compound, symmetry, method, 300 K effective density of valence-band states NV [per cm³], VB1–VB2 splitting in the spin channel of the VBM [eV], separation of the valence-band edges of the two spin channels [eV]
Rb2RhCl4F2, C2/m, r2SCAN+rVV10, 1.9e+20, 0.08, 0.31
Ba2AlPuS5, Cmc21, r2SCAN+rVV10, 2.9e+20, 0.00, 1.49
Tl3Y2PuSe6, C2/m, r2SCAN+rVV10, 4.2e+20, 0.05, 0.02
Li2Yb5O4(BO3)3, P2_1/m, r2SCAN, 5.5e+20, 0.07, 0.01